DFT results

Q: What does optB86b-vdW on r²SCAN geometries give for dissolved Au in NiSi<sub>2</sub> (Fm-3m, No. 225) (rich limits set by the pure elements or spontaneous vacancies, ignoring other compounds) (remark: the same calculation in r2SCAN missed its lab check)?
A: The activation energy for Si-vacancy-mediated diffusion at equilibrium under Ni-rich conditions, referenced to the most stable site is 1.52 eV and the activation energy for Si-vacancy-mediated diffusion at equilibrium under Si-rich conditions, referenced to the most stable site is 2.01 eV.